DFT results

crystal; space group; system; method; remark; result
Hf2Nb3C2N3; C2/m; +4.5% shear strain between [010] and [100]; DFT-PBE; -; density of states within about 0.2 eV of the Fermi level 0.357 states/eV per atom
Ta5Mo3; R32; -; PET-OMat-S (machine-learned potential); -; volume 18 Å³ per atom
Cs2RbFe2F9; P63/mmc; -; PBE+U; -; volume 19 Å³ per atom
Al4SbAs3; P-43m; -; MACE-MPA-0 (machine-learned potential); without LO-TO splitting; top optical phonon 328 cm⁻¹
Ga4Al2SbPAs4; C2; -; DFT-PBEsol; -; hole mass (harmonic mean over directions) 0.125 m_e
WMoN2; P3m1; P3m1-ordered, unlike-pair fraction 6%; DFT-PBE; -; "density 12.56 g/cm³; mean distance to the nearest neighbour 2.165 Å; lattice constant a 2.859 Å; lattice constant c 23.00 Å"
SrCaZr2O6; P4/mmm; -; DFT-PBEsol; -; calculated smallest direct gap 3.568 eV
InGa2AlO6; R3; (0001) biaxial strain, ε = +1.5%; DFT-PBE; -; volume 11 Å³ per atom